DFT results

When O vacancy decorated with 2 H atoms near the amorphous La2O3/amorphous SiO2 interface (distance from interface 1 into the amorphous SiO2: 1.6 Å) is calculated with HSE06 (remark: one site in one model; the passivant doesn't stay bonded at the defect; the defect moves or rebonds away from this site; an unsure charge correction; its depth differs with its charge; this method missed its lab check), the trap energy ET − EV for the +4/0 transition, with respect to the a-La2O3 valence band is 2.80 eV.